## intermetallic LuNiGa (Pnma)
r2SCAN, intrinsic part, bands filled at 300 K results
unconventional spin Hall conductivity (r²SCAN, spin polarisation along the spin flow): 24 ħ/e S/cm
spin Hall conductivity (r2SCAN): 219 ħ/e S/cm

## Y2GaTe (Cmcm), temperature: 300, mass of: Ga, mass: 27.0
Boltzmann equation in the hybrid HSE06, with Ga's mass set to 27 results
average phonon linewidth-to-frequency ratio at room temperature from the HSE06 Boltzmann transport equation with the mass of one element altered: 0.93 %
off-diagonal share of the phonon thermal conductivity at room temperature in an HSE06 BTE calculation with the mass of one atomic species changed: 1.65 %
HSE06-BTE ratio of four-phonon to total scattering for heat-conducting modes at room temperature, with the mass of one atomic species altered: 8.4 %
median mean free path for heat conduction at room temperature from the phonon Boltzmann equation with HSE06 and a modified mass for one element: 30.5 nm